Computed values

compound	symmetry	system	functional	remark	result
NbMoS2Se2	C2/m	sheet, 2 layers	DFT (LDA)	-	near-Fermi-level density of states (DOS, window half-width ≈ 0.2 eV) 0.571 states/eV per atom
Sb$_5$Se$_8$ (001)	F-43m	t$_{film}$ = 11.7 Å	TM	-	near-Fermi-level density of states (DOS, window half-width ≈ 0.2 eV) 0.312 states/eV per atom
CoRh (101)	P4/mmm	t$_{film}$ = 10.5 Å	DFT (r2SCAN)	-	near-Fermi-level density of states (DOS, window half-width ≈ 0.2 eV) 0.860 states/eV per atom; spin polarization around the Fermi energy -57.36 %; highest spin magnetic moment among all atomic sites 2.255 μ_B
Co6BSn2	Fm-3m	(111) surface, 8.6 Å film	DFT-PBEsol	doubtful	near-Fermi-level density of states (DOS, window half-width ≈ 0.2 eV) 1.297 states/eV per atom; spin polarization around the Fermi energy -58.84 %
Al$_3$IrLa (100)	I4mm	t$_{film}$ = 4.3 Å	MGGAC	-	near-Fermi-level density of states (DOS, window half-width ≈ 0.2 eV) 0.433 states/eV per atom
Mn3N2	-	(101) film, about 11 Å thick, with Fe for the outermost Mn	hybrid DFT (HSE06)	-	near-Fermi-level density of states (DOS, window half-width ≈ 0.2 eV) 0.215 states/eV per atom; spin polarization around the Fermi energy 0.34 %; highest spin magnetic moment among all atomic sites 3.551 μ_B
NaTiS2	-	(11-20) film, about 10 Å thick	DFT (LDA)	-	near-Fermi-level density of states (DOS, window half-width ≈ 0.2 eV) 0.453 states/eV per atom
CHf$_2$Si (11-20)	P6$_3$/mmc	t$_{film}$ = 6.5 Å	hybrid DFT (HSE06)	doubtful	near-Fermi-level density of states (DOS, window half-width ≈ 0.2 eV) 0.496 states/eV per atom
Nb$_5$S$_2$ (110)	I4/mmm	t$_{film}$ = 7.1 Å	SCAN+rVV10	-	near-Fermi-level density of states (DOS, window half-width ≈ 0.2 eV) 0.971 states/eV per atom
Ag$_2$Ta$_3$	-	(110)-oriented film, about 7 Å thick, with cadmium in place of the outermost silver	HSE12s	-	near-Fermi-level density of states (DOS, window half-width ≈ 0.2 eV) 0.677 states/eV per atom
Mg2Pd2Ga3	C2/m	(001) surface, 12.4 Å film	hybrid DFT (HSE06)	doubtful	near-Fermi-level density of states (DOS, window half-width ≈ 0.2 eV) 0.284 states/eV per atom
AlZn$_3$	P4/mmm	-	r2SCAN+D3(BJ)	-	near-Fermi-level density of states (DOS, window half-width ≈ 0.2 eV) 0.288 states/eV per atom
AlGe$_2$Pt$_7$	I4/mmm	-	DFT-PBEsol	-	near-Fermi-level density of states (DOS, window half-width ≈ 0.2 eV) 0.451 states/eV per atom; G$_H$ 61.69 GPa; VRH Young's modulus 169.2 GPa; elastic stiffness constant C$_{11}$ 289.6 GPa; elastic stiffness constant C$_{12}$ 191.6 GPa; elastic stiffness constant C$_{13}$ 194.8 GPa
Nb$_8$Ni (100)	I4/mmm	t$_{film}$ = 9.6 Å	DFT (r2SCAN)	-	near-Fermi-level density of states (DOS, window half-width ≈ 0.2 eV) 1.120 states/eV per atom
AgGaZn (11-20)	P3m1	t$_{film}$ = 4.4 Å	DFT (LDA)	-	near-Fermi-level density of states (DOS, window half-width ≈ 0.2 eV) 0.352 states/eV per atom
CoSiSr (100)	P4/nmm	t$_{film}$ = 5.8 Å	hybrid DFT (HSE06)	-	near-Fermi-level density of states (DOS, window half-width ≈ 0.2 eV) 0.549 states/eV per atom